Simulation summary

AcRhSi3 (C2/m) was studied in DFT-r2SCAN, where its volume equals 18.9 Å³/atom.

The (210) surface plane of Nb-Pd-Au compound Nb6PdAu (#200) was studied in DFT-r2SCAN, where its surface energy equals 2.40 J/m2.